DFT results

1. [Mn(HO2)3(H2O)3]⁻(aq), distorted octahedral, sextet, ligand bound by 2 O and 1 OH, protonated at O ×2 and coordinated O; ligand, in any protonation state: peroxide: B3LYP-D4/C-PCM with no outer waters distance from Mn to the nearest O donor atom of the ligand 2.081 Å, longest bond length from Mn to the ligand's O 2.092 Å, bond length from Mn to the ligand's OH 2.405 Å, shortest Mn–O(aqua) bond length 2.271 Å, maximum Mn–O distance to coordinated water 2.322 Å